Calculations on a Si dangling bond (backed by three Si, a model of the Pb1 centre) with added SH near the interface of Si4O5N2 on Si(001) (1.1 Å into the Si from interface 2) with r2SCAN (remark: one site in one model; this method missed its lab check) yield a S–H separation at charge state 0 of 1.336 Å, a harmonic wavenumber of the S-H stretching vibration for charge state 0 of 2702 cm^-1, a S-H stretch wavenumber with anharmonic correction, charge 0 of 2594 cm^-1, a harmonic vibrational frequency of the S-D stretch, charge 0 of 1940 cm^-1 and an anharmonic S-D stretching frequency, charge state 0 of 1885 cm^-1.

With r2SCAN, we obtain for a Si dangling bond (backed by three O) with added SH near the interface of SiO2 on Si(001) (within non-crystalline SiO2, 3.1 Å from interface no. 1) (remark: one site in one model; this method missed its lab check) a S–H separation at charge state 0 of 1.348 Å, a harmonic wavenumber of the S-H stretching vibration for charge state 0 of 2655 cm^-1, a S-H stretch wavenumber with anharmonic correction, charge 0 of 2565 cm^-1, a harmonic vibrational frequency of the S-D stretch, charge 0 of 1907 cm^-1 and an anharmonic S-D stretching frequency, charge state 0 of 1860 cm^-1.